DFT results

Q: What does r2SCAN ΔSCF give for the S_O–S_O complex in monoclinic HfO₂ (space group P2₁/c, No. 14) (charge 0, on the O site with 3 Hf at 2.04 to 2.14 Å, atom: S with 5 Hf at 2.39 to 3.25 Å, 7 O at 2.72 to 3.02 Å and 1 S at 2.92 Å, part of the defect) (remark: such values missed their lab check, which had only other elements)?
A: The core-level S 2p binding-energy shift (relative to S on O's site at charge 0) is 0.08 eV, the initial-state part of the S 2p shift (relative to S on O's site at charge 0) is 0.15 eV and the final-state (screening) part of the S 2p shift (relative to S on O's site at charge 0) is -0.07 eV.

Task: estimate the r2SCAN ΔSCF result for Mo on W's site next to a vacancy of S in 2H-WS2 (space group P63/mmc) (2H polytype, at the measured lattice, charge 0, atom: S with 2 W at 2.36 Å and 1 Mo at 2.37 Å, 2.4 Å from the defect) (remark: such values missed their lab check, which had only other elements).
Answer: core-level S 2p binding-energy shift (relative to the perfect crystal) -0.13 eV, initial-state part of the S 2p shift (relative to the perfect crystal) -0.12 eV and final-state (screening) part of the S 2p shift (relative to the perfect crystal) -0.01 eV